Formula  Space group  Case  Theory  Remark  Result
a-Al2O3/a-InGa3Zn2O8 interface with a nearby oxygen vacancy  -  5.0 Å into the amorphous InGa3Zn2O8 from interface 2, at a site bonded to 2 Ga + 2 Zn  DFT-HSE06  one site in one model; one charge is only metastable; the glass itself may hold the carrier; not converged with the cell's size; a lower structure may be missing; this method missed its lab check  trap energy E_T − E_V for the +2/0 transition, with respect to the a-Al2O3 valence band 2.51 eV; thermodynamic transition level (+2/0), energy below the conduction band minimum of amorphous Al2O3 2.93 eV
BN  F-43m  C on N's site next to a vacancy of B, in its lowest form at each charge  DD-r2SCAN  not checked against measurements  V_rel (q = -2, E_F = VBM) 3.3 Å^3; trace of the relaxation volume tensor for q = -2, E_F at the CBM 2.1 Å^3; rate of change of the formation energy with equibiaxial tensile strain in (001), charge -2, Fermi level at the top of the valence band -134 meV/%; strain derivative of the defect formation energy for uniaxial stress along [110] (tensile strain positive), charge state -2, E_F at the VBM, minimum over defect orientations -136 meV/%; max ∂E_form/∂ε for [110] uniaxial stress, tension positive, maximum taken over orientations, charge state q = -2, ε_F = VBM 0 meV/%
loss of hydrogen to the surface, cyclo[CH2CH2CH2CH2CH2CH]* → cyclo[CH2CH2CH2CH2CHCH]* + H*, on Ru/Si-terminated CsCl-type RuSi(110)  -  -  harmonic transition-state theory on rev-vdW-DF2  this method missed its lab check on barriers  log10 of the forward rate constant in s⁻¹ at 200 °C 5.3; log10 of the forward rate constant in s⁻¹ at 300 °C 6.8; log10 of the forward rate constant in s⁻¹ at 400 °C 7.8; log10 of the site-normalized backward rate constant in s⁻¹ at unit coverages, 300 °C 5.5
gaseous AsOF3  -  name: trifluorooxoarsenic  ωB97M-V//ωB97X-D3(BJ)  -  E(cation//cation) − E(cation//neutral) -0.75 eV; energy change of the anion on relaxation from the neutral geometry -1.59 eV
Hf in place of one Si atom 1.4 Å below the Si-terminated MnP-type RhSi(011) surface  -  axes b < a < c  r2SCAN+rVV10 on rescaled rev-vdW-DF2 geometries  the same calculation in rev-vdW-DF2 missed its lab check on pure metals; a whole plane shifted sideways, so it may depend on the slab's size  reaction energy ΔE for host + Hf(s) → Hf-substituted host + Si(s) 1.12 eV
restructured a-Si3N4 with NH2 and NH  -  recoil ejection of Si from the surface, kick along the outward normal to the Si atom, which has 4 Si-N bonds to the surface and lies 3.29 Å below the highest atom, 1.16 nm² cell at 0 K  r2SCAN+rVV10 on r2SCAN geometries  not checked against measurements; a learned potential made the glass  energy to remove a neutral Si atom to infinity without relaxation 14.93 eV
diamond cubic Si  Fd-3m  B on Si's site next to a vacancy of Si, in its lowest form at each charge  DFT-HSE06  the spin is unsure  V_rel (q = -1, E_F = VBM) -21.0 Å^3; trace of the relaxation volume tensor for q = -1, E_F at the CBM -18.1 Å^3; rate of change of the formation energy with equibiaxial tensile strain in (001), charge -1, Fermi level at the top of the valence band 161 meV/%; strain derivative of the defect formation energy for uniaxial stress along [110] (tensile strain positive), charge state -1, E_F at the VBM, minimum over defect orientations 51 meV/%; max ∂E_form/∂ε for [110] uniaxial stress, tension positive, maximum taken over orientations, charge state q = -1, ε_F = VBM 100 meV/%
GaN (P63mc) with Ge on 1.39% of the Ga sites (6.1×10²⁰ cm⁻³)  -  periodic array of neutral dopants, at the undoped r2SCAN lattice, no spin-orbit coupling  TASK on r2SCAN geometries  not checked against measurements  ΔE_VBM (doped minus undoped, host cores aligned) -0.031 eV; valence-band-edge spectral weight after doping 99 %; projection of the VBM state onto Ge 0.1 %; conduction-band shift ΔE_c relative to the undoped crystal, aligned at the host cores -0.078 eV; spectral weight P_Km(k) of the conduction band edge state 99 %; atom-projected weight of Ge at the conduction band edge E_C 1.3 %
hydrogenated amorphous silicon carbon nitride (SiCN:H) with 39 at.% H (model composition Si36N22C28H54)  -  one He atom, at one cell's bottleneck, centred 2.11 Å from the nearest atom of the undisturbed glass, closest contact He to H 2.24 Å  PBE0-D3(BJ) on r2SCAN+rVV10 geometries  not checked against measurements; the glass is a bond-switching model  activation energy for permeation, from the gas phase to the top of the easiest path through the glass 0.03 eV; diffusion activation energy E_D (maximum along the most favourable pathway through the glass, measured from the most stable site) 0.07 eV
MgZn2-type HfAl2  -  -  RPBE//rev-vdW-DF2  -  ΔE_f -0.44 eV atom⁻¹
amorphous MoO3 with 4.1 × 10¹⁴ OH/cm² (model of Mo native oxide)  -  HfCl4 adsorbed on a full inhibitor layer of acetylacetone (enol) (bound by Hacac + OH* → C5H7O2* + H2O; 4.1 per nm²), 1.46 nm² cell  optB88-vdW//r2SCAN+rVV10  not checked against measurements; one patch of a glass that a learned potential made; the inhibitor has turned some surface atoms into loose molecules, and may etch  energy of molecular adsorption, with negative values meaning bound -1.37 eV
gas-phase reaction ZnHF → Zn + HF  -  -  PBE0-D3(BJ)  -  magnitude of the imaginary vibrational frequency at the first-order saddle point 1144 1/cm; d_TS(Zn-H), breaking bond 1.585 Å; d_TS(Zn-F), breaking bond 1.935 Å; transition-state F-H bond length (bond being formed) 1.590 Å